{"compound": "Nb2ReS4Se2", "space_group": "P3m1, trigonal", "method": "HSE06+D3(BJ)", "remark": "doubtful: it includes the strain energy of another functional's geometry", "formation energy from the elements [eV atom⁻¹]": -0.86}
{"compound": "ZrTaTi2V2Ru2", "space_group": "P-4m2", "method": "PET-OMat-S (machine-learned potential)", "formation energy from the elements [eV atom⁻¹]": -0.26}
{"compound": "molybdenum mononitride", "space_group": "Pnma, orthorhombic", "method": "SevenNet-0 (machine-learned potential)", "formation energy from the elements [eV atom⁻¹]": -0.48, "expt.": "MoN (phase not stated): formation enthalpy -0.363 eV/atom"}
{"compound": "NaSrCoH6", "space_group": "F-43m", "method": "HSE06", "formation energy from the elements [eV atom⁻¹]": -0.47}
{"compound": "Cd6Rh2Pt", "space_group": "P-3m1, trigonal", "method": "HSE06", "remark": "doubtful: it includes the strain energy of another functional's geometry", "formation energy from the elements [eV atom⁻¹]": -0.20}
{"compound": "AgCu4Sn", "space_group": "F-43m, cubic", "method": "SevenNet-l3i5 (machine-learned potential)", "formation energy from the elements [eV atom⁻¹]": 0.00}
{"compound": "C9H7Sb3", "space_group": "P-1, triclinic", "method": "rVV10", "formation energy from the elements [eV atom⁻¹]": 0.33}
{"compound": "La2CoAlO6", "space_group": "R-3", "method": "r2SCAN+rVV10", "formation energy from the elements [eV atom⁻¹]": -3.17}
{"compound": "Ta5W3", "space_group": "Im-3m, cubic", "method": "r2SCAN+D3(BJ)+SOC", "formation energy from the elements [eV atom⁻¹]": -0.06}
{"compound": "Ge3Si7", "space_group": "Cm, monoclinic", "method": "r2SCAN-L", "remark": "doubtful: it includes the strain energy of another functional's geometry", "formation energy from the elements [eV atom⁻¹]": 0.01}
{"compound": "Ta2Cu3", "space_group": "I4/mmm, tetragonal", "method": "r2SCAN", "formation energy from the elements [eV atom⁻¹]": 0.13}
{"compound": "BaSc4Ga5", "space_group": "P4/mmm, tetragonal", "method": "BEEF-vdW", "formation energy from the elements [eV atom⁻¹]": -0.51}
{"compound": "C16H14IN3Te2", "space_group": "P1, triclinic", "method": "HSE06+D3(BJ)", "remark": "doubtful: it includes the strain energy of another functional's geometry", "formation energy from the elements [eV atom⁻¹]": 0.10}
{"compound": "Ba2CdAs2", "space_group": "Ibam, orthorhombic", "method": "HSE06", "formation energy from the elements [eV atom⁻¹]": -1.06}
{"compound": "Zr2TaGe6", "space_group": "C222", "method": "MACE-MPA-0 (machine-learned potential)", "formation energy from the elements [eV atom⁻¹]": -0.42}
{"compound": "TaW3Pt2", "space_group": "Cmmm", "method": "HSE06", "formation energy from the elements [eV atom⁻¹]": -0.20}
{"compound": "LaYSbAs", "space_group": "R3m", "method": "PET-OMAD-S (machine-learned potential)", "formation energy from the elements [eV atom⁻¹]": -1.30}
{"compound": "GaAl4SbAs4", "space_group": "Imm2, orthorhombic", "method": "r2SCAN", "formation energy from the elements [eV atom⁻¹]": -0.52}
{"compound": "Cd5SnSe4Te2", "space_group": "Pmm2, orthorhombic", "method": "PBEsol", "formation energy from the elements [eV atom⁻¹]": -0.22}
{"compound": "FePb2TaO6", "space_group": "I4/m", "method": "PBEsol", "remark": "not the ground state", "formation energy from the elements [eV atom⁻¹]": -1.79}
{"compound": "Al2BN2Sb", "space_group": "P3m1, trigonal", "method": "r2SCAN", "formation energy from the elements [eV atom⁻¹]": -0.56}
{"compound": "Mo2CoNi2Si4", "space_group": "P3m1, trigonal", "method": "vdW-DF-cx", "formation energy from the elements [eV atom⁻¹]": -0.11}
{"compound": "InSc2Al4N7", "space_group": "R3m, rhombohedral", "method": "r2SCAN", "formation energy from the elements [eV atom⁻¹]": -1.39}
{"compound": "CdScPdNi", "space_group": "F-43m, cubic", "method": "r2SCAN", "formation energy from the elements [eV atom⁻¹]": -0.49}